Simulation summary

At the PET-MAD-S 1.6 (machine-learned potential) level, the (110) surface of LiPdH [P4/mmm] (3.9 Å film) shows a surface energy per unit area of 1.0 J/m².